First-principles data

According to r2SCAN+rVV10 with HSE06 band edges, monolayer InSe on ZrSiTe (remark: this method failed a lab check: a barrier's change between two contacts, against spectra) has an n-SBH of 0.855 eV and a p-SBH of 1.557 eV.

At the r2SCAN+rVV10 with HSE06 band edges level, cubic BP (100) with a cubic ScAl3 (100) overlayer (remark: this method failed a lab check: a barrier's change between two metals on one substrate) shows an n-SBH of 1.27 eV and a p-SBH of 0.68 eV.